formula; space group; system; functional; surface energy [J m⁻²]
tetragonal YOF (001); -; -; r²SCAN; 1.01
Be1 Ta2 (110); I4/mcm; -; r²SCAN; 3.15
Ru2TiSb; I4/mmm; (100) surface; r2SCAN+rVV10; 1.45
Mo5 N6 (11-20); P63/mcm; -; r²SCAN; 2.16